DFT results

1. Ba₃Ca₂Au₄Zn₂ (space group P3̄m1, #164): r²SCAN average volume of barium atoms by Bader partitioning 28.8 Å3, average volume of calcium atoms by Bader partitioning 17.6 Å3, average volume of gold atoms by Bader partitioning 41.7 Å3, average volume of zinc atoms by Bader partitioning 22.6 Å3
2. Ba₂AuAt (space group R3̄m, #166): r2SCAN+rVV10 EFG V_zz (Ba) -4.74 ×10²¹ V/m², Ba quadrupolar asymmetry parameter η_Q 0.00, magnitude of C_Q(Ba) 27.1 MHz, highest Ba NQR frequency 13.5 MHz, EFG V_zz (At) 11.4 ×10²¹ V/m², At quadrupolar asymmetry parameter η_Q 0.00
3. C₁₀H₁₆O₂ (space group P2₁, #4): r2SCAN with spin–orbit coupling E_g (r2SCAN+SOC) 5.20 eV
4. Th₇Ni₃ (space group P6₃mc, #186): r²SCAN C11 112 GPa, C12 59.7 GPa, C13 51.9 GPa, C33 120 GPa, C44 28.2 GPa